Calculated properties

Q: What does r2SCAN+rVV10 give for SiMe3Cl adsorbed on Co(0001), with a full layer of H in fcc hollows (coverage 1.19 per nm², intact)?
A: The closest nonbonded contact between adsorbate H and surface Co is 3.04 Å.